Computed values

MACE-MPA-0 (machine-learned potential) run on Ni2PdPt (110) (#47), d_slab = 8.7 Å finished: specific surface energy = 1.65 J m⁻²
PBEsol run on BiLa2 (100) (#139), d_slab = 6.9 Å finished: theoretical E_gap = 0.00 eV
AM05 run on Al2ScYO6 (#155) finished: enthalpy of formation = -3.38 eV atom⁻¹
HSE06@PBE run on ordered SrHf0.5Zr0.5O3 (100) (#87), d_slab = 5.7 Å finished: ionization potential (IP) = 6.50 eV
rev-vdW-DF2 run on ordered HfS0.5SeTe0.5 (#6), two-dimensional structure, 1 ML finished: ionization potential (IP) = 5.05 eV
PBE run on In, (110)-oriented slab, ~15 Å thick, outermost In replaced by Sb finished: WF = 4.60 eV
PBE run on AlYIn2N4 (#156), neutral vacancy on the Al sublattice (V_Al), +1.5% biaxial epitaxial strain on (0001) (ordered-phase indexing), 32-atom simulation cell (remark: doubtful: the moment doesn't fit the electron count, so bands are partly filled on this k-mesh) finished: net μ_spin per cell = 2.751 Bohr magnetons, highest spin moment of any atom = 0.446 Bohr magnetons
SevenNet-0 (machine-learned potential) run on Al4Ba (100) (#139), d_slab = 6.9 Å finished: specific surface energy = 0.58 J m⁻²
r2SCAN run on TiAl4 (R-3m) finished: mean atomic volume = 16.3 A^3/atom
LDA run on Bi2Te2Se, neutral Te on the Se site (Te_Se) in a sheet, with -1% equibiaxial in-plane strain applied to a 35-atom cell finished: electron affinity (EA) = 4.54 eV
LDA run on Na2CdSiO4 (C2221), In substituting for Si, 1 in 4 finished: net μ_spin per cell = 1 Bohr magnetons, highest spin moment of any atom = 0.106 Bohr magnetons
rev-vdW-DF2 run on CoPtSi4 (#166) finished: mean density of states in a window of roughly ±0.2 eV centred on E_F = 0.186 states/eV per atom
PBE run on ordered ZnS0.5Te0.5 (#160), In substitutional on Zn (In_Zn) (next to 3 S and 1 Te), substitution level 1/14 finished: highest spin moment of any atom = 0.395 Bohr magnetons
PBE+D3(BJ) run on ordered GaSe0.5S0.5 (#187), Ge substitutional on Ga (Ge_Ga) (next to 1 Ga and 3 Se), substitution level 1/16 finished: lattice parameter along the a axis = 3.713 Å, unit cell dimension c = 15.58 Å, average bond length at the dopant site (4 nearest neighbors) = 2.519 Å, volume change per atom = 0.603 %
r2SCAN run on NiPtCoFe3 (#38) finished: magnetic moment per atom = 1.93 Bohr magnetons per atom
MACE-MPA-0 (machine-learned potential) run on TiS (P63/mmc), (10-10) surface, 13.8 Å film finished: specific surface energy = 0.94 J m⁻²
PBE run on ordered HfSe0.75S0.25Te, two-dimensional structure finished: average distance from each atom to its closest neighbor = 2.709 Å, out-of-plane distance between the outermost atoms = 3.376 Å, lattice parameter along the a axis = 7.686 Å, average distance between Se and its 3 nearest neighbours = 2.681 Å, average distance between S and its 3 nearest neighbours = 2.541 Å
PBE+D3(BJ) run on InOCl (#59) finished: mean atomic volume = 19.7 A^3/atom
PBE run on Ti6BSn2 (#189), Ga substitutional on Sn (Ga_Sn), substitution level 1/6 finished: lattice parameter along the a axis = 7.132 Å, unit cell dimension c = 3.419 Å, average bond length at the dopant site (9 nearest neighbors) = 2.791 Å, volume change per atom = -1.540 %
LDA run on ordered MoS0.5Se0.5Te (#156), neutral vacancy on the Se sublattice (V_Se) (site 1 of 2), 36-atom host supercell, chemical potentials taken from the elemental phases (remark: doubtful: it includes the strain energy of another functional's geometry) finished: energy of formation = 3.47 eV
PBEsol run on CoPtO2 (11-20) (#166), d_slab = 8.4 Å finished: specific surface energy = 1.79 J m⁻²
PET-OMAD-S (machine-learned potential) run on ordered W0.5Mo0.5N (#194) finished: G_VRH = 210.1 GPa, polycrystalline Young's modulus (Hill) = 528.0 GPa, elastic constant C11 = 590.2 GPa, elastic constant C12 = 217.7 GPa, elastic constant C13 = 239.2 GPa, elastic constant C33 = 694.5 GPa
PBE+D3(BJ) run on LiMg7 (P-6m2), neutral Mg vacancy (site 2 of 3), under +0.5% of biaxial strain in the (0001) plane, 48-atom cell finished: mean density of states in a window of roughly ±0.4 eV centred on E_F = 0.410 states/eV per atom
PET-OMAD-S (machine-learned potential) run on Nb8C3N3 (C222) finished: transverse acoustic velocity v_T in polycrystalline form = 4.056 km/s, elastic Debye temperature θ_D = 587.2 K
PBE run on NbTiO4 (010) (#65), d_slab = 6.8 Å finished: WF = 4.18 eV
LDA run on PbSnSeTe (R3m), (11-20) surface, 4.4 Å film finished: specific surface energy = 0.32 J m⁻²
PBE run on ordered Ta0.5Nb0.5Ru (110) (#123), d_slab = 6.5 Å finished: average distance from each atom to its closest neighbor = 2.667 Å, film thickness measured between the outermost atomic centers = 4.485 Å, min. internuclear distance = 2.619 Å
r2SCAN+rVV10 run on Co2BaAs2 (101) (#139), d_slab = 11.0 Å (remark: doubtful: it includes the strain energy of another functional's geometry) finished: specific surface energy = 1.12 J m⁻²
optB88-vdW run on Re3WS4Se4 (P-6m2) finished: theoretical E_gap = 0.00 eV
MACE-MPA-0 (machine-learned potential) run on Hf3S2Se2Te2, As substituting for Te in a sheet, 1 in 6 finished: substitution energy E_sub = 0.97 eV
PBE run on Hf3GeO8 (#12) (remark: doubtful: it includes the strain energy of another functional's geometry) finished: enthalpy of formation = -3.01 eV atom⁻¹
PBEsol run on ordered Cd0.2Hg0.4Zn0.4Te (010) (#44), d_slab = 6.7 Å finished: theoretical E_gap = 1.04 eV